Computed values

Ca2Pt3CuGa4 in P-4m2, point defect Sc_Ca, 1 in 8
functional: r2SCAN+SOC
density of states within about 0.4 eV of the Fermi level: 0.465 states/eV per atom

SrPtO3 in Cmcm, (110) surface plane, 12.2 Å film
functional: HSE06
electron affinity: 3.8 eV

PtPd9Sn2 in P4/mmm, point defect Cd_Sn, 1 in 4
functional: r2SCAN
density of states within about 0.4 eV of the Fermi level: 0.905 states/eV per atom

LaCrAs2 in R-3m, (11-20) surface, 8.0 Å film
functional: GAM
work function: 3.5 eV